Formula, Space group, Case, Functional, Remark, Result
Mg2ZrSnO6, R3, holes, r2SCAN + spin-orbit coupling, "The holes are so heavy that they may hop rather than move in bands, which the calculation assumes", highest power factor over relaxation time (300 K) 27 ×10¹⁰ W/(m K² s); highest power factor over relaxation time (600 K) 29 ×10¹⁰ W/(m K² s); highest power factor over relaxation time (900 K) 28 ×10¹⁰ W/(m K² s)
CuHg2GaSe4, I-42m, -, r2SCAN+rVV10, -, states at Fermi level with spin-orbit coupling 0.00 per eV per atom